tetragonal MoRu [P4/mmm] by GGA-PBEsol -> electronic density of states near the Fermi level (within about 0.2 eV) 1.082 states/eV per atom, Fermi velocity averaged over the Fermi surface 5.893 10⁵ m/s
rhombohedral NaLiCl2 [R-3m] by LAK -> volume per atom 19.1 Å³/atom